crystal  method  closest atomic contact across the interface [angstrom]  interface dipole [eV]
ZrTe$_3$(001) (P2$_1$/m) grown on AlF$_3$(11-20) (R-3c)  r2SCAN+rVV10  3.41  -0.25
CuTe(001) (Pmmn) grown on BN(110) (F-43m)  r2SCAN+rVV10  3.53  -0.06
Ni$_3$Se$_2$(10-11) (R32) grown on BaTiO$_3$(11-20) (R3m)  r2SCAN+rVV10  1.90  0.83
P63/mmc Ho(0001) on Fm-3m SrSe(100)  r2SCAN+rVV10  3.08  1.19
Pnma FeB(110) on Fm-3m PbS(100)  r2SCAN+rVV10  1.89  0.79
Pt$_3$Ge(112) (I4/mcm) grown on TmOI(001) (P4/nmm)  r2SCAN+rVV10  2.67  1.15
P63/mmc Ti(10-10) on Fddd RuGa2(010)  r2SCAN+rVV10  2.50  -0.89
Yb$_3$Si$_5$(10-10) (P-62m) grown on Cu$_2$CdSiSe$_4$(010) (Pmn2$_1$)  r2SCAN+rVV10  2.24  -0.56